Relaxed structures from a DFT study of C on Si's site at the Si core of the basal 90° Shockley partial in SiC (P63mc)

They can include metastable forms and reference structures, such as a clean host or a free molecule. Learned potentials proposed many of the starting structures, and made any amorphous part.

The defect in the dipole's cell (C449Si447), relaxed in r2SCAN:
896
Lattice="19.5304 -20.1947 -1.4829 17.7455 20.1947 1.5496 0 0 12.3107" pbc="T T T"
C 7.011 -2.982 -0.084
Si 5.333 -2.255 -0.104
C 19.098 -17.97 -0.036
Si 20.897 -17.346 -0.037
C 20.981 -15.451 -0.012
C 15.685 -15.425 -0.015
Si 17.459 -14.802 -0.009
Si 22.774 -14.827 -0.005
C 17.497 -12.908 0.013
C 22.813 -12.92 0.022
Si 15.734 -12.276 0.014
Si 21.04 -12.285 0.02
Si 26.388 -12.313 0.045
C 10.426 -10.427 0.022
C 15.735 -10.396 0.033
C 21.052 -10.389 0.04
Si 13.962 -9.78 0.034
Si 19.272 -9.758 0.041
Si 24.619 -9.745 0.049
C 8.648 -7.958 0.006
Si 10.42 -7.361 0.038
C 31.812 -5.316 0.026
Si 6.935 -4.856 -0.033
Si 28.18 -4.575 0.034
C 33.734 -2.811 -0.01
C 28.172 -2.603 -0.002
Si 31.966 -2.15 -0.025
C 26.399 -10.395 0.051
C 13.941 -7.901 0.052
C 19.251 -7.861 0.061
C 24.616 -7.828 0.064
C 29.973 -7.824 0.05
Si 15.696 -7.259 0.061
Si 21.023 -7.227 0.066
Si 26.399 -7.174 0.065
C 10.412 -5.511 0.062
C 15.645 -5.375 0.086
C 20.97 -5.335 0.088
C 26.384 -5.253 0.079
Si 12.139 -4.821 0.085
Si 17.393 -4.727 0.091
Si 22.74 -4.686 0.095
C 12.085 -2.936 0.133
C 17.279 -2.834 0.116
C 22.624 -2.791 0.125
Si 15.483 -2.219 0.126
Si 20.795 -2.184 0.12
Si 26.233 -2.077 0.13
C 20.582 -0.302 0.139
Si 18.777 0.323 0.13
Si 10.321 -2.409 0.157
C 15.258 -0.334 0.153
Si 13.43 0.278 0.199
Si 24.096 0.411 0.192
C 25.855 -0.233 0.297
C 9.898 -0.575 0.453
C 8.31 -0.56 1.1
C 29.609 -0.191 1.297
C 4.437 -2.877 1.447
Si 7.891 -2.394 1.441
Si 2.713 -2.215 1.449
C 2.93 -0.319 1.41
Si 4.758 0.292 1.364
Si 31.402 0.387 1.423
C 4.937 2.183 1.428
Si 6.777 2.767 1.437
Si 18.238 -17.333 1.505
C 23.655 -15.471 1.53
C 18.324 -15.441 1.526
Si 14.828 -14.777 1.527
Si 20.107 -14.812 1.531
C 14.854 -12.894 1.549
Si 7.767 -7.355 1.538
C 7.78 -5.498 1.521
C 30.997 -2.757 1.527
Si 34.668 -2.185 1.523
Si 29.207 -2.048 1.497
C 34.876 -0.291 1.487
Si 36.68 0.333 1.498
C 31.576 2.276 1.499
C 26.339 2.464 1.467
Si 33.352 2.882 1.511
Si 28.123 3.03 1.492
C 6.819 4.676 1.493
C 28.179 4.872 1.542
Si 29.945 5.451 1.537
Si 10.43 10.439 1.543
C 15.8 12.31 1.529
C 21.102 12.279 1.534
Si 17.585 12.931 1.527
Si 22.872 12.883 1.535
Si 12.242 12.975 1.527
C 17.644 14.824 1.504
C 22.909 14.76 1.511
Si 14.099 15.486 1.501
Si 19.435 15.45 1.499
C 19.554 17.348 1.468
Si 17.81 17.995 1.468
C 20.149 -12.912 1.554
C 25.487 -12.944 1.577
Si 13.089 -12.272 1.551
Si 18.381 -12.282 1.555
Si 23.711 -12.294 1.567
C 13.087 -10.407 1.568
C 18.388 -10.393 1.576
C 23.725 -10.387 1.583
Si 11.311 -9.813 1.565
Si 16.612 -9.764 1.577
Si 21.942 -9.752 1.583
Si 27.291 -9.745 1.594
C 11.301 -7.95 1.576
C 16.588 -7.875 1.597
C 21.928 -7.848 1.602
C 27.296 -7.816 1.601
Si 13.053 -7.3 1.593
Si 18.352 -7.241 1.603
Si 23.707 -7.206 1.606
Si 29.08 -7.169 1.589
C 13.019 -5.426 1.62
C 18.296 -5.353 1.626
C 23.666 -5.306 1.626
C 29.093 -5.235 1.575
Si 9.542 -4.92 1.602
Si 14.752 -4.753 1.63
Si 20.055 -4.711 1.631
Si 30.923 -4.658 1.561
Si 25.446 -4.641 1.63
C 10.512 2.084 1.649
C 21.291 2.232 1.627
Si 12.307 2.768 1.648
Si 17.71 2.837 1.639
Si 23.039 2.89 1.631
C 12.239 4.672 1.604
C 17.619 4.726 1.611
C 22.922 4.764 1.614
Si 8.627 5.287 1.561
Si 14.023 5.331 1.604
Si 19.383 5.365 1.608
Si 24.674 5.386 1.584
C 8.636 7.22 1.555
C 13.993 7.239 1.579
C 19.341 7.257 1.584
C 24.652 7.268 1.566
C 29.951 7.319 1.558
Si 12.205 7.864 1.569
Si 17.56 7.879 1.579
Si 22.876 7.88 1.577
Si 28.173 7.907 1.561
C 12.207 9.778 1.55
C 17.552 9.77 1.557
C 22.861 9.755 1.563
Si 15.777 10.407 1.55
Si 21.092 10.391 1.556
Si 26.396 10.373 1.566
C 9.558 -3.09 1.667
C 14.653 -2.86 1.662
C 19.936 -2.818 1.655
C 25.354 -2.742 1.664
Si 12.869 -2.262 1.682
Si 18.128 -2.2 1.656
Si 23.495 -2.141 1.661
C 17.925 -0.315 1.67
C 23.237 -0.255 1.707
Si 16.111 0.309 1.683
Si 21.434 0.343 1.675
C 15.946 2.202 1.65
C 12.58 -0.379 1.764
Si 26.596 0.594 1.835
Si 10.707 0.184 1.892
Si 7.493 0.205 2.747
Si 28.806 0.568 2.783
C 5.62 -0.361 2.874
C 19.096 -17.97 3.042
Si 20.896 -17.346 3.041
Si 6.935 -4.856 3.045
C 7.011 -2.982 2.993
Si 5.333 -2.256 2.973
C 32.231 -0.261 2.975
Si 2.071 0.321 2.957
Si 34.03 0.349 3.02
C 7.685 2.104 2.967
C 2.237 2.213 2.981
C 34.197 2.24 3.048
C 28.969 2.41 3.024
Si 4.053 2.826 2.975
Si 30.743 2.949 3.036
Si 5.929 5.333 3.034
C 14.975 14.841 3.044
C 20.289 14.805 3.043
Si 22.071 15.42 3.04
Si 16.778 15.465 3.039
C 16.894 17.363 3.013
C 20.98 -15.451 3.066
C 15.683 -15.424 3.062
Si 17.457 -14.802 3.068
Si 22.774 -14.827 3.073
C 17.496 -12.908 3.09
C 22.813 -12.92 3.1
Si 15.733 -12.276 3.092
Si 21.04 -12.285 3.098
Si 26.388 -12.313 3.123
C 10.427 -10.419 3.102
C 15.735 -10.397 3.111
C 21.051 -10.389 3.118
C 26.399 -10.394 3.129
Si 13.961 -9.78 3.112
Si 19.272 -9.758 3.119
Si 24.619 -9.745 3.127
C 8.647 -7.957 3.083
C 13.941 -7.901 3.13
C 19.251 -7.861 3.139
C 24.616 -7.827 3.142
C 29.973 -7.823 3.128
Si 10.419 -7.361 3.115
Si 15.696 -7.259 3.139
Si 21.023 -7.227 3.144
Si 26.399 -7.174 3.143
C 10.412 -5.511 3.14
C 31.812 -5.315 3.103
Si 28.179 -4.572 3.111
C 33.733 -2.81 3.068
C 28.168 -2.598 3.073
Si 31.965 -2.148 3.052
Si 9.546 2.691 3.139
Si 25.562 2.981 3.127
C 9.529 4.626 3.118
C 14.939 4.709 3.149
C 20.282 4.737 3.15
C 25.547 4.834 3.14
C 30.806 4.819 3.071
Si 11.322 5.296 3.133
Si 16.713 5.353 3.145
Si 22.035 5.382 3.147
Si 27.301 5.465 3.092
C 11.311 7.22 3.11
C 16.673 7.251 3.121
C 21.999 7.266 3.122
C 27.296 7.322 3.103
Si 9.531 7.866 3.094
Si 14.886 7.872 3.115
Si 20.223 7.882 3.119
Si 25.52 7.898 3.108
C 9.537 9.79 3.083
C 14.883 9.772 3.093
C 20.209 9.766 3.099
C 25.509 9.762 3.104
Si 13.105 10.417 3.086
Si 18.439 10.402 3.092
Si 23.738 10.38 3.099
C 13.127 12.329 3.069
C 18.458 12.298 3.069
C 23.74 12.254 3.079
Si 14.92 12.945 3.065
Si 20.235 12.916 3.068
C 15.645 -5.375 3.164
C 20.971 -5.334 3.165
C 26.384 -5.252 3.157
Si 12.139 -4.821 3.163
Si 17.393 -4.726 3.169
Si 22.74 -4.684 3.17
C 12.085 -2.936 3.211
C 17.279 -2.834 3.193
C 22.626 -2.787 3.197
Si 10.321 -2.409 3.235
Si 15.483 -2.219 3.203
Si 20.798 -2.182 3.195
Si 26.228 -2.061 3.199
C 15.259 -0.334 3.231
C 20.586 -0.298 3.211
Si 18.779 0.324 3.204
C 13.25 2.17 3.2
C 18.624 2.216 3.177
C 23.868 2.267 3.193
Si 15.025 2.817 3.184
Si 20.38 2.852 3.171
Si 13.431 0.277 3.276
Si 24.052 0.381 3.271
C 25.849 -0.198 3.357
C 9.898 -0.575 3.53
C 8.31 -0.56 4.178
C 29.6 -0.184 4.365
Si 4.758 0.292 4.441
C 4.437 -2.877 4.524
Si 7.891 -2.394 4.519
Si 2.713 -2.215 4.527
C 2.93 -0.319 4.487
Si 31.396 0.39 4.495
C 4.937 2.183 4.506
Si 6.777 2.767 4.515
C 19.554 17.348 4.545
Si 17.81 17.995 4.546
C 18.004 19.891 4.519
Si 18.234 -17.333 4.583
C 23.655 -15.471 4.608
C 18.323 -15.441 4.604
Si 14.828 -14.777 4.606
Si 20.106 -14.812 4.608
C 14.854 -12.894 4.627
C 20.149 -12.912 4.632
Si 13.09 -12.273 4.63
Si 18.38 -12.282 4.633
Si 23.711 -12.293 4.644
C 13.086 -10.407 4.647
Si 11.311 -9.809 4.645
Si 7.767 -7.355 4.616
C 7.78 -5.499 4.599
Si 30.922 -4.656 4.639
C 30.994 -2.754 4.604
Si 34.667 -2.184 4.6
Si 29.204 -2.044 4.571
C 34.875 -0.29 4.564
Si 36.679 0.333 4.576
C 31.564 2.278 4.57
Si 33.345 2.882 4.586
Si 28.155 3.026 4.6
C 6.82 4.676 4.571
C 28.176 4.871 4.621
Si 8.627 5.287 4.638
Si 29.945 5.452 4.617
C 8.636 7.22 4.633
C 29.953 7.32 4.637
Si 12.205 7.864 4.647
Si 28.179 7.919 4.642
C 12.207 9.778 4.628
C 17.552 9.77 4.635
C 22.857 9.764 4.641
Si 10.43 10.44 4.621
Si 15.777 10.407 4.628
Si 21.09 10.395 4.634
Si 26.395 10.373 4.643
C 15.8 12.31 4.607
C 21.1 12.282 4.612
Si 17.585 12.931 4.604
Si 22.872 12.884 4.613
Si 12.242 12.976 4.605
C 17.644 14.824 4.582
C 22.909 14.761 4.588
Si 14.098 15.486 4.579
Si 19.435 15.451 4.577
C 25.487 -12.944 4.654
C 18.387 -10.393 4.653
C 23.725 -10.387 4.661
Si 16.612 -9.765 4.655
Si 21.942 -9.752 4.661
Si 27.291 -9.744 4.672
C 11.301 -7.948 4.656
C 16.588 -7.874 4.675
C 21.929 -7.847 4.68
C 27.296 -7.815 4.679
Si 13.053 -7.3 4.671
Si 18.352 -7.241 4.681
Si 23.707 -7.203 4.684
Si 29.079 -7.168 4.666
C 13.02 -5.426 4.698
C 18.297 -5.353 4.703
C 23.667 -5.302 4.704
C 29.091 -5.232 4.652
Si 9.543 -4.921 4.68
Si 14.753 -4.753 4.707
Si 20.056 -4.71 4.709
Si 25.447 -4.636 4.705
C 9.558 -3.09 4.745
C 14.653 -2.86 4.74
C 19.939 -2.816 4.732
C 25.356 -2.732 4.74
Si 18.129 -2.199 4.733
Si 23.491 -2.148 4.743
C 17.927 -0.314 4.746
C 10.513 2.084 4.726
C 15.947 2.202 4.726
C 21.256 2.232 4.723
C 26.423 2.394 4.691
Si 12.308 2.768 4.726
Si 17.712 2.837 4.715
Si 22.992 2.881 4.723
C 12.239 4.672 4.682
C 17.62 4.725 4.688
C 22.923 4.762 4.69
Si 14.024 5.331 4.681
Si 19.384 5.363 4.684
Si 24.664 5.429 4.676
C 13.993 7.239 4.657
C 19.342 7.256 4.661
C 24.644 7.298 4.656
Si 17.561 7.878 4.656
Si 22.871 7.893 4.658
Si 12.869 -2.262 4.76
C 12.58 -0.378 4.842
C 23.224 -0.272 4.795
Si 16.112 0.309 4.76
Si 21.424 0.342 4.758
Si 10.707 0.184 4.97
Si 26.619 0.551 4.952
Si 7.493 0.205 5.825
Si 28.822 0.552 5.882
C 5.62 -0.361 5.952
C 32.226 -0.259 6.05
Si 2.071 0.32 6.035
C 7.686 2.104 6.045
C 19.096 -17.97 6.118
Si 20.896 -17.346 6.118
C 20.98 -15.451 6.143
C 15.682 -15.425 6.141
Si 17.457 -14.802 6.146
Si 6.935 -4.856 6.123
C 7.011 -2.982 6.071
C 33.732 -2.81 6.145
Si 5.333 -2.256 6.051
Si 31.963 -2.147 6.129
Si 34.027 0.35 6.096
C 2.237 2.213 6.058
C 34.19 2.24 6.125
C 28.993 2.398 6.123
Si 4.053 2.826 6.053
Si 30.752 2.945 6.124
Si 5.929 5.333 6.111
C 13.127 12.329 6.146
C 18.458 12.299 6.147
Si 14.92 12.945 6.142
Si 20.235 12.917 6.146
C 14.975 14.842 6.121
C 20.289 14.806 6.121
Si 22.071 15.42 6.118
Si 16.778 15.465 6.117
C 16.894 17.363 6.09
Si 22.774 -14.827 6.15
C 17.496 -12.908 6.168
C 22.813 -12.92 6.177
Si 15.733 -12.277 6.17
Si 21.04 -12.285 6.175
Si 26.388 -12.313 6.201
C 10.427 -10.419 6.181
C 15.734 -10.397 6.189
C 21.052 -10.389 6.195
C 26.399 -10.394 6.207
Si 13.961 -9.78 6.19
Si 19.272 -9.758 6.196
Si 24.619 -9.744 6.204
C 8.647 -7.957 6.163
C 13.941 -7.901 6.208
C 19.251 -7.861 6.216
C 24.615 -7.826 6.22
C 29.973 -7.823 6.206
Si 10.419 -7.361 6.195
Si 15.696 -7.259 6.217
Si 21.023 -7.227 6.222
Si 26.399 -7.172 6.221
C 10.412 -5.511 6.218
C 15.646 -5.375 6.242
C 20.97 -5.334 6.243
C 31.812 -5.315 6.18
C 26.383 -5.248 6.235
Si 12.139 -4.821 6.241
Si 17.394 -4.726 6.247
Si 28.179 -4.57 6.189
C 28.168 -2.596 6.153
Si 9.546 2.691 6.217
C 9.529 4.626 6.196
C 14.94 4.709 6.227
C 20.279 4.738 6.229
C 25.546 4.832 6.216
C 30.807 4.817 6.151
Si 11.322 5.296 6.211
Si 16.714 5.352 6.223
Si 22.033 5.383 6.224
Si 27.299 5.466 6.171
C 11.311 7.22 6.188
C 16.674 7.251 6.199
C 21.998 7.267 6.201
C 27.294 7.325 6.18
Si 9.531 7.866 6.172
Si 14.887 7.872 6.192
Si 20.222 7.882 6.197
Si 25.519 7.91 6.192
C 9.537 9.79 6.16
C 14.883 9.772 6.171
C 20.208 9.766 6.176
C 25.51 9.769 6.185
Si 13.106 10.417 6.164
Si 18.439 10.403 6.17
Si 23.738 10.383 6.177
C 23.739 12.256 6.157
Si 22.74 -4.686 6.25
C 12.085 -2.936 6.288
C 17.281 -2.833 6.271
C 22.625 -2.792 6.28
Si 10.321 -2.409 6.312
Si 15.484 -2.219 6.281
Si 20.797 -2.183 6.275
Si 26.226 -2.066 6.285
C 15.26 -0.333 6.308
C 20.582 -0.3 6.294
Si 18.776 0.324 6.285
Si 24.047 0.375 6.35
C 13.252 2.17 6.277
C 18.612 2.216 6.261
C 23.867 2.264 6.268
Si 15.028 2.817 6.262
Si 20.362 2.852 6.258
Si 25.567 2.972 6.254
Si 13.432 0.278 6.354
C 25.838 -0.211 6.451
C 9.898 -0.576 6.608
C 8.31 -0.56 7.256
C 29.616 -0.191 7.456
Si 4.758 0.292 7.519
C 4.437 -2.877 7.602
Si 7.891 -2.394 7.597
Si 2.713 -2.215 7.604
C 2.93 -0.319 7.565
C 34.874 -0.29 7.641
Si 31.403 0.387 7.579
C 4.937 2.183 7.583
Si 6.777 2.767 7.593
C 6.82 4.676 7.649
C 19.553 17.348 7.623
Si 17.809 17.995 7.623
C 18.004 19.891 7.596
Si 18.238 -17.333 7.66
C 23.655 -15.471 7.685
C 18.324 -15.441 7.681
Si 14.826 -14.78 7.684
Si 20.107 -14.812 7.686
C 14.853 -12.896 7.706
C 20.149 -12.912 7.71
C 25.487 -12.944 7.732
Si 13.088 -12.274 7.709
Si 18.381 -12.282 7.711
Si 23.711 -12.293 7.722
C 13.086 -10.408 7.725
C 18.388 -10.393 7.731
C 23.725 -10.387 7.738
Si 11.311 -9.813 7.725
Si 16.613 -9.764 7.732
Si 21.942 -9.752 7.738
Si 27.291 -9.744 7.749
C 11.301 -7.95 7.735
Si 7.767 -7.355 7.695
Si 13.053 -7.3 7.749
Si 29.079 -7.168 7.744
C 7.78 -5.498 7.677
C 29.092 -5.232 7.73
Si 30.923 -4.658 7.716
C 30.997 -2.757 7.682
Si 34.667 -2.185 7.678
Si 29.207 -2.047 7.653
Si 36.679 0.333 7.653
C 31.564 2.276 7.66
Si 33.345 2.882 7.669
Si 28.153 3.021 7.691
C 28.175 4.868 7.7
Si 8.627 5.287 7.716
Si 29.944 5.45 7.696
C 8.636 7.22 7.71
C 13.993 7.239 7.734
C 19.342 7.256 7.74
C 24.643 7.298 7.736
C 29.952 7.318 7.716
Si 12.205 7.864 7.725
Si 17.561 7.879 7.735
Si 22.87 7.893 7.736
Si 28.179 7.918 7.72
C 12.207 9.779 7.705
C 17.552 9.77 7.713
C 22.857 9.764 7.719
Si 10.43 10.44 7.698
Si 15.777 10.407 7.706
Si 21.09 10.395 7.712
Si 26.395 10.373 7.724
C 15.8 12.31 7.684
C 21.1 12.281 7.689
Si 17.585 12.931 7.682
Si 22.872 12.884 7.691
Si 12.242 12.976 7.682
C 17.644 14.824 7.66
C 22.909 14.761 7.666
Si 14.098 15.487 7.656
Si 19.435 15.451 7.655
C 16.589 -7.874 7.752
C 21.929 -7.847 7.757
C 27.296 -7.815 7.756
Si 18.353 -7.241 7.758
Si 23.707 -7.203 7.762
C 13.019 -5.426 7.776
C 18.297 -5.353 7.781
C 23.667 -5.302 7.783
Si 9.542 -4.92 7.758
Si 14.753 -4.753 7.785
Si 20.056 -4.71 7.787
Si 25.447 -4.635 7.787
C 9.558 -3.09 7.822
C 14.653 -2.86 7.817
C 19.938 -2.816 7.812
C 25.355 -2.731 7.827
Si 12.869 -2.262 7.837
Si 18.129 -2.199 7.812
Si 23.49 -2.148 7.826
C 17.927 -0.314 7.827
Si 16.112 0.309 7.839
Si 21.423 0.342 7.839
C 10.513 2.084 7.804
C 15.947 2.202 7.808
C 21.255 2.232 7.803
C 26.42 2.395 7.822
Si 12.308 2.768 7.803
Si 17.712 2.837 7.799
Si 22.99 2.881 7.801
C 12.239 4.672 7.76
C 17.62 4.725 7.768
C 22.922 4.762 7.766
Si 14.024 5.331 7.759
Si 19.384 5.364 7.765
Si 24.664 5.429 7.755
C 12.58 -0.378 7.92
C 23.223 -0.271 7.878
Si 10.707 0.184 8.047
Si 26.62 0.55 8.036
Si 7.493 0.205 8.903
C 5.62 -0.361 9.03
Si 28.82 0.542 8.962
C 7.011 -2.982 9.149
Si 5.333 -2.256 9.129
C 32.232 -0.262 9.131
Si 2.071 0.321 9.112
C 7.686 2.104 9.122
C 2.237 2.213 9.135
Si 4.053 2.826 9.13
C 19.098 -17.97 9.196
Si 20.897 -17.346 9.196
C 20.981 -15.451 9.221
C 15.684 -15.425 9.218
Si 17.458 -14.802 9.223
Si 22.774 -14.827 9.228
C 17.497 -12.908 9.246
Si 15.734 -12.277 9.247
C 8.648 -7.958 9.239
Si 6.935 -4.856 9.201
C 33.734 -2.811 9.223
C 28.17 -2.597 9.233
Si 31.966 -2.149 9.208
Si 34.03 0.349 9.176
C 34.197 2.239 9.202
C 28.964 2.39 9.225
Si 30.739 2.94 9.214
C 30.803 4.813 9.231
Si 5.929 5.333 9.189
Si 9.531 7.866 9.25
C 9.537 9.79 9.238
C 14.883 9.772 9.248
Si 13.105 10.417 9.241
Si 18.439 10.402 9.248
C 13.127 12.329 9.224
C 18.458 12.298 9.225
C 23.74 12.254 9.235
Si 14.92 12.945 9.22
Si 20.235 12.916 9.224
C 14.975 14.842 9.199
C 20.289 14.805 9.199
Si 22.071 15.42 9.196
Si 16.778 15.465 9.194
C 16.893 17.363 9.168
C 22.813 -12.92 9.255
Si 21.04 -12.285 9.253
Si 26.388 -12.313 9.278
C 10.425 -10.428 9.262
C 15.735 -10.397 9.266
C 21.052 -10.389 9.273
C 26.399 -10.394 9.284
Si 13.962 -9.78 9.267
Si 19.272 -9.758 9.274
Si 24.619 -9.745 9.282
C 13.941 -7.901 9.285
C 19.251 -7.861 9.294
C 24.616 -7.827 9.297
C 29.973 -7.824 9.283
Si 10.42 -7.361 9.272
Si 15.696 -7.259 9.294
Si 21.023 -7.227 9.299
Si 26.399 -7.173 9.298
C 10.412 -5.511 9.295
C 15.645 -5.375 9.319
C 20.971 -5.334 9.321
C 26.384 -5.251 9.313
C 31.812 -5.316 9.258
Si 12.139 -4.821 9.318
Si 17.393 -4.726 9.324
Si 22.74 -4.684 9.33
Si 28.179 -4.572 9.268
C 17.279 -2.834 9.349
C 18.623 2.217 9.346
C 23.864 2.267 9.343
Si 9.546 2.691 9.294
Si 15.025 2.817 9.34
Si 20.38 2.853 9.345
C 9.529 4.626 9.273
C 14.939 4.709 9.305
C 20.282 4.737 9.31
C 25.544 4.832 9.294
Si 11.322 5.296 9.288
Si 16.713 5.353 9.301
Si 22.035 5.382 9.302
Si 27.298 5.462 9.25
C 11.311 7.22 9.266
C 16.673 7.251 9.276
C 21.999 7.266 9.279
C 27.295 7.32 9.256
Si 14.886 7.872 9.27
Si 20.223 7.882 9.276
Si 25.52 7.897 9.276
C 20.209 9.765 9.254
C 25.509 9.761 9.266
Si 23.738 10.38 9.256
C 12.085 -2.936 9.366
C 22.626 -2.788 9.363
Si 10.321 -2.409 9.39
Si 15.483 -2.219 9.359
Si 20.797 -2.182 9.355
Si 26.23 -2.057 9.371
C 15.259 -0.334 9.386
C 20.585 -0.298 9.377
Si 13.431 0.278 9.432
Si 18.778 0.324 9.366
Si 24.049 0.384 9.43
C 13.25 2.17 9.355
Si 25.557 2.979 9.383
C 25.847 -0.189 9.545
C 9.898 -0.575 9.686
C 8.31 -0.56 10.333
C 29.613 -0.196 10.534
C 2.929 -0.319 10.642
Si 4.758 0.292 10.596
Si 18.239 -17.333 10.738
C 4.437 -2.877 10.68
Si 7.89 -2.394 10.674
Si 2.713 -2.215 10.682
Si 29.209 -2.051 10.732
C 34.876 -0.291 10.72
Si 36.68 0.333 10.731
Si 31.404 0.385 10.657
C 4.937 2.183 10.661
C 31.577 2.274 10.733
Si 6.777 2.767 10.67
Si 33.352 2.881 10.743
C 6.819 4.676 10.726
C 17.644 14.824 10.737
C 22.909 14.76 10.744
Si 14.098 15.486 10.734
Si 19.435 15.45 10.733
C 19.553 17.348 10.701
Si 17.809 17.995 10.701
C 18.003 19.891 10.674
C 23.655 -15.471 10.763
C 18.324 -15.441 10.759
Si 14.83 -14.776 10.761
Si 20.107 -14.812 10.764
C 14.855 -12.894 10.783
C 20.149 -12.912 10.787
C 25.487 -12.944 10.809
Si 13.089 -12.273 10.784
Si 18.381 -12.282 10.788
Si 23.711 -12.294 10.8
C 13.087 -10.407 10.801
C 18.388 -10.393 10.808
C 23.725 -10.387 10.816
Si 11.311 -9.812 10.8
Si 16.613 -9.765 10.809
Si 21.942 -9.752 10.816
Si 27.291 -9.745 10.827
C 11.301 -7.95 10.811
C 16.589 -7.875 10.83
C 21.929 -7.847 10.835
C 27.296 -7.816 10.833
Si 7.767 -7.355 10.772
Si 13.053 -7.3 10.826
Si 18.352 -7.241 10.836
Si 23.707 -7.205 10.84
Si 29.08 -7.169 10.821
C 7.78 -5.499 10.754
C 29.093 -5.235 10.808
Si 9.542 -4.92 10.835
Si 30.924 -4.659 10.794
C 30.998 -2.759 10.76
Si 34.668 -2.185 10.756
Si 28.114 3.026 10.802
C 12.239 4.672 10.837
C 17.619 4.726 10.845
C 22.922 4.764 10.844
C 28.174 4.867 10.778
Si 8.627 5.287 10.794
Si 14.023 5.331 10.837
Si 19.384 5.365 10.842
Si 29.942 5.448 10.776
C 8.636 7.22 10.788
C 13.993 7.239 10.812
C 19.341 7.257 10.817
C 24.652 7.268 10.827
C 29.95 7.316 10.795
Si 12.205 7.864 10.802
Si 17.56 7.879 10.812
Si 22.875 7.88 10.817
Si 28.172 7.906 10.801
C 12.207 9.778 10.783
C 17.552 9.77 10.79
C 22.861 9.755 10.797
Si 10.43 10.44 10.776
Si 15.777 10.407 10.784
Si 21.092 10.391 10.79
Si 26.396 10.373 10.801
C 15.8 12.31 10.762
C 21.102 12.279 10.767
Si 17.585 12.931 10.76
Si 22.873 12.883 10.769
Si 12.242 12.976 10.76
C 13.019 -5.426 10.853
C 18.296 -5.353 10.859
C 23.667 -5.305 10.861
Si 14.753 -4.753 10.863
Si 20.055 -4.711 10.865
Si 25.446 -4.639 10.862
C 9.558 -3.09 10.9
C 14.653 -2.86 10.895
C 19.936 -2.818 10.889
C 25.354 -2.738 10.9
Si 12.869 -2.262 10.915
Si 18.128 -2.2 10.889
Si 23.493 -2.14 10.907
C 17.925 -0.315 10.904
Si 16.111 0.309 10.916
Si 21.432 0.343 10.922
C 10.512 2.084 10.882
C 15.946 2.202 10.884
C 21.291 2.233 10.899
Si 12.307 2.768 10.881
Si 17.71 2.837 10.876
Si 23.039 2.89 10.896
Si 24.674 5.385 10.851
C 12.58 -0.379 10.997
C 23.232 -0.254 10.965
Si 10.707 0.184 11.125
Si 26.601 0.595 11.141
C 26.319 2.464 11.055
Si 7.492 0.205 11.98
Si 28.826 0.559 12.031
C 5.619 -0.361 12.107
C 32.231 -0.262 12.21
Si 2.071 0.32 12.19
C 7.685 2.104 12.2
C 2.238 2.213 12.213
Si 4.053 2.826 12.208
C 16.894 17.363 12.246
Si 34.03 0.349 12.254
C 34.198 2.239 12.28
C 29.008 2.399 12.279
Si 30.761 2.946 12.278
C 30.81 4.817 12.306
Si 5.929 5.333 12.266
Si 27.278 5.419 12.328
C 11.311 7.22 12.343
C 27.277 7.293 12.335
Si 9.531 7.866 12.327
Si 14.886 7.872 12.348
Si 25.519 7.904 12.348
C 9.537 9.79 12.315
C 14.883 9.772 12.326
C 20.209 9.765 12.332
C 25.511 9.764 12.34
Si 13.105 10.417 12.319
Si 18.44 10.402 12.325
Si 23.739 10.379 12.333
C 13.127 12.329 12.302
C 18.458 12.298 12.302
C 23.74 12.253 12.313
Si 14.92 12.945 12.297
Si 20.236 12.915 12.301
C 14.975 14.841 12.277
C 20.29 14.805 12.277
Si 22.07 15.42 12.274
Si 16.778 15.465 12.272
C 13.25 2.17 12.433
C 18.619 2.216 12.417
C 24.073 2.355 12.425
Si 9.546 2.691 12.372
Si 15.025 2.817 12.417
Si 20.373 2.853 12.414
C 25.561 2.986 12.413
C 9.528 4.626 12.351
C 25.545 4.632 12.38
C 14.939 4.709 12.382
C 20.28 4.737 12.385
Si 11.322 5.296 12.366
Si 16.713 5.353 12.378
Si 22.034 5.38 12.38
C 16.673 7.251 12.354
C 21.995 7.263 12.356
Si 20.221 7.881 12.353
C 18.004 19.891 13.752
